Calculated properties

scandium trialuminide (Pm-3m), P_{i} diffusion, P2 pressure of 1 bar, dilute limit assumed, compound phases excluded / RPBE + harmonic transition-state theory on rescaled r2SCAN geometries and vibrations (remark: not checked against measurements) / log10 permeability in atoms/(m·s) at 100 °C -19.2 / log10 permeability in atoms/(m·s) at 400 °C -2.7 / log10 permeability in atoms/(m·s) at 800 °C 5.0
RuAl (Pm-3m), F migration by the interstitial mechanism, under 1 bar of F2, as if the solution stayed dilute and no compound formed / r2SCAN + harmonic transition-state theory (remark: not checked against measurements; rough, as the barrier is comparable to kT) / log10 permeability in atoms/(m·s) at 100 °C 4.6 / log10 permeability in atoms/(m·s) at 400 °C 10.6 / log10 permeability in atoms/(m·s) at 800 °C 13.4